DFT results

Au5 Mo3 (Pmm2), on the lattice of Mo3Pd5 by r2SCAN meta-GGA -> mean NN distance 2.664 Å, mean distance between the gold site and the 12 closest atoms 2.791 Å
Co2 Ge1 Nb2 Si1 (P$\bar{4}$m2), +2.4% uniaxial strain along [001], other dimensions held by HSE06 hybrid DFT -> mean NN distance 2.439 Å, shortest Co nearest-neighbour distance 2.428 Å, longest Co–X distance (X = first-shell neighbor) 2.461 Å